Calculated properties

| Compound | Symmetry | Theory | Result |
|---|---|---|---|
| Zn<sub>4</sub>S<sub>2</sub>SeTe | P-4m2 | PET-MAD-S 1.6 (machine-learned potential) | shear modulus (Hill average) 30.64 GPa; Young's modulus (Hill average) 79.14 GPa; elastic constant C11 112.3 GPa; elastic constant C12 28.08 GPa; elastic constant C13 49.97 GPa; elastic constant C33 88.17 GPa |
| Sr2AuO2Cl | R-3m | GGA-PBEsol | shear modulus (Hill average) 17.86 GPa; Young's modulus (Hill average) 48.32 GPa; elastic constant C11 86.11 GPa; elastic constant C12 47.84 GPa; elastic constant C13 35.46 GPa |
| RhNiSi<sub>4</sub> | P4/mmm | GGA-PBEsol | shear modulus (Hill average) 49.95 GPa; Young's modulus (Hill average) 136.7 GPa; highest zone-centre vibration of the computed cell 427.9 cm⁻¹; energy of mixing from NiSi2 and RhSi2 in the Fm-3m structure -25.39 meV/atom; Poisson's ratio (Hill average) 0.368; longitudinal speed of sound in a polycrystal 6.626 km/s |
| VWCu2 | Cmmm | SevenNet-0 (machine-learned potential) | shear modulus (Hill average) 32.74 GPa; Young's modulus (Hill average) 92.69 GPa; Poisson's ratio (Hill average) 0.416; longitudinal speed of sound in a polycrystal 4.471 km/s; transverse speed of sound in a polycrystal 1.698 km/s; elastic Debye temperature 242.5 K |